With r2SCAN+rVV10, we obtain for beta-vanadyl phosphate (No. 62) a magnetic moment of 0.0 Bohr magnetons per atom.
With DFT-r2SCAN, we obtain for epsilon-niobium nitride a magnetic moment of 0.0 Bohr magnetons per atom.
Calculations on zinc-blende ZnPo with HSE06+D3 yield a magnetic moment of 0.0 Bohr magnetons per atom.
With DFT-HSE06, we obtain for monoclinic Be7Te5Se2 (No. 4) a magnetic moment of 0.0 Bohr magnetons per atom.